DFT results

Compound	Space group	Method	Number of 5d electrons per iridium atom in filled states	E_F-referenced center of mass of the occupied Ir 5d partial DOS [eV]	Number of 5d electrons per platinum atom in filled states	E_F-referenced center of mass of the occupied Pt 5d partial DOS [eV]
Ca2Ir2Pt	Immm	DFT (r2SCAN)	8.2	-2.86	9.2	-3.19